Calculated properties

1. Ge impurity in Al<sub>12</sub>Ga<sub>36</sub>N<sub>48</sub>: VASP (PBEsol, Makov-Payne) (+/−) depth -0.931 eV, optical ionisation energy 0.543 eV
2. Sn impurity in Al<sub>44</sub>Ga<sub>4</sub>N<sub>48</sub>: VASP (PBEsol, Makov-Payne) (+/−) depth 0.533 eV, optical ionisation energy 1.75 eV
3. Sn impurity in Al<sub>26</sub>Ga<sub>22</sub>N<sub>48</sub> strained by +1%: VASP (PBEsol, Makov-Payne) (+/−) depth -0.297 eV, correlation energy U 0.682 eV
4. C impurity in Al<sub>34</sub>Ga<sub>12</sub>In<sub>2</sub>N<sub>48</sub>: our DFT code (r2SCAN, Freysoldt) (+/−) depth 0.654 eV, correlation energy U 0.201 eV